Q: What does r2SCAN meta-GGA give for fcc Ir Σ3(112)[1-10] symmetrical tilt grain boundary with Mo solute (area per solute atom of 0.72 nm²) (remark: not checked against measurements)?
A: The free-surface segregation energy from a substitutional site in bulk Ir (negative if bound) (solute at its most stable site on either fracture surface) is -0.16 eV.